Q: What does OFR2 give for Pt₃Cd₂Cu (No. 164)?
A: The density of states within about 0.2 eV of the Fermi energy is 0.540 states/eV per atom.

Q: What does GGA-PBEsol give for FeCo₄Mn (No. 191) (remark: doubtful)?
A: The density of states within about 0.2 eV of the Fermi energy is 1.016 states/eV per atom, the spin polarization near E_F is -32.54 % and the largest on-site spin moment is 2.773 μ_B.

Task: estimate the HSE06 hybrid DFT result for TaNi₅ (No. 189) (ε_[0001] = -4.5%, uniaxial).
Answer: density of states within about 0.2 eV of the Fermi energy 0.432 states/eV per atom, strain energy E_s 22.37 meV per atom and σ (uniaxial, tension positive) -14.33 GPa

Task: estimate the r2SCAN meta-GGA result for TaTi₂C (No. 194).
Answer: density of states within about 0.2 eV of the Fermi energy 0.861 states/eV per atom

Q: What does r2SCAN meta-GGA give for Mg2Pd3Sb (P-3m1) (+2.4% biaxial strain in the (0001) plane, other dimensions held)?
A: The density of states within about 0.2 eV of the Fermi energy is 0.338 states/eV per atom and the mean biaxial stress (tension positive) is 5.546 GPa.

Q: What does r2SCAN meta-GGA give for BaPdZn3 (I4mm)?
A: The density of states within about 0.2 eV of the Fermi energy is 0.513 states/eV per atom, the Drude ħω_p (rms average over x, y and z) is 5.139 eV, the in-plane Drude plasma frequency is 5.593 eV, the Drude plasma frequency for light polarized along c is 4.082 eV, the bulk resistivity × MFP, basal plane is 11.05 10⁻¹⁶ Ω m² and the c-axis resistivity–mean free path product is 17.58 10⁻¹⁶ Ω m².

Q: What does r2SCAN meta-GGA give for TaPt₅ (No. 65) (at 8 GPa)?
A: The density of states within about 0.2 eV of the Fermi energy is 0.675 states/eV per atom.

Task: estimate the HSE06 hybrid DFT result for W2PtPd3 (Pmm2).
Answer: density of states within about 0.2 eV of the Fermi energy 0.412 states/eV per atom

Q: What does TASK give for Sc₂TiSiC (No. 123) (in the Sc₂TiGaC lattice)?
A: The density of states within about 0.2 eV of the Fermi energy is 0.622 states/eV per atom.

Task: estimate the DFT-LDA result for MoZn2Al (P4/mmm).
Answer: density of states within about 0.2 eV of the Fermi energy 0.678 states/eV per atom and average band velocity magnitude at E_F 3.254 10⁵ m/s

Task: estimate the HSE06 hybrid DFT result for Ti₃NbAl₂N₂ (No. 156).
Answer: density of states within about 0.2 eV of the Fermi energy 0.339 states/eV per atom

Task: estimate the MS-PBEl result for Hf2Nb2C3N (Pmmm).
Answer: density of states within about 0.2 eV of the Fermi energy 0.232 states/eV per atom

Task: estimate the GGA-PBEsol result for AgAuSn₈ (No. 21) (biaxial ε_∥ = -2%, (100) plane).
Answer: density of states within about 0.2 eV of the Fermi energy 0.469 states/eV per atom and mean biaxial stress (tension positive) -1.730 GPa

Task: estimate the r²SCAN+SOC result for VWCN (No. 156) (ε_[112̄0] = +1.6%, uniaxial).
Answer: density of states within about 0.2 eV of the Fermi energy 0.181 states/eV per atom, average band velocity magnitude at E_F 2.706 10⁵ m/s, strain energy E_s 4.441 meV per atom and σ (uniaxial, tension positive) 9.201 GPa

Task: estimate the r2SCAN meta-GGA result for MgLa₂ (No. 63) (biaxial ε_∥ = +1%, (001) plane).
Answer: density of states within about 0.2 eV of the Fermi energy 1.114 states/eV per atom, strain energy E_s 1.105 meV per atom and mean biaxial stress (tension positive) 0.565 GPa

Q: What does vdW-DF-cx give for Mn₅Ir (No. 12) (remark: not the ground state)?
A: The density of states within about 0.2 eV of the Fermi energy is 1.360 states/eV per atom, the spin polarization near E_F is 7.05 % and the largest on-site spin moment is 0.831 μ_B.

Q: What does r2SCAN meta-GGA give for CaCu₄Tl (No. 216)?
A: The density of states within about 0.2 eV of the Fermi energy is 0.463 states/eV per atom.

Task: estimate the r2SCAN meta-GGA result for SrCaPt₂Ge₆ (No. 38) (in the BaSrPt₂Ge₆ lattice).
Answer: density of states within about 0.2 eV of the Fermi energy 0.315 states/eV per atom

Q: What does HSE06 hybrid DFT give for L21 YPd₂In?
A: The density of states within about 0.2 eV of the Fermi energy is 0.414 states/eV per atom and the average band velocity magnitude at E_F is 8.530 10⁵ m/s.

Q: What does optB88-vdW give for TiSnS₂Se₂ (No. 6) (at 4 GPa)?
A: The density of states within about 0.2 eV of the Fermi energy is 0.268 states/eV per atom.

Q: What does r2SCAN meta-GGA give for Ti₃NiPd₂Ge₃ (No. 38) (uniaxial [100] strain of +4.5%, laterally clamped)?
A: The density of states within about 0.2 eV of the Fermi energy is 0.570 states/eV per atom, the strain energy E_s is 20.71 meV per atom and the σ (uniaxial, tension positive) is 9.519 GPa.

Q: What does HSE06 hybrid DFT give for HfAu4Al (Cmmm)?
A: The density of states within about 0.2 eV of the Fermi energy is 0.122 states/eV per atom.

Task: estimate the DFT-LDA result for In2GaAs2Sb (P3m1) (+1.6% uniaxial strain along [0001]).
Answer: density of states within about 0.2 eV of the Fermi energy 0.073 states/eV per atom

Task: estimate the GGA-PBEsol result for SrGa₄ (No. 139).
Answer: density of states within about 0.2 eV of the Fermi energy 0.215 states/eV per atom